Calculated properties

According to HSE12s, Cd2ZnS2Te (space group P3m1) ([1-100] axis strained uniaxially by -0.75%) has a calculated band gap Eg of 0.52 eV. According to r2SCAN, TiNbAl6 (space group C2/m) has an enthalpy of formation of -0.46 eV atom⁻¹. According to PBEsol+D3, Li2CdSiTe4 (space group I-42m) ([001] axis strained uniaxially by -0.75%) has an average volume per atom of 29.1 Å3/atom. At the MACE-MPA-0+D3(BJ) (machine-learned potential) level, Pb2HfTiO6 (space group Fm-3m) shows a bulk modulus B of 178 GPa.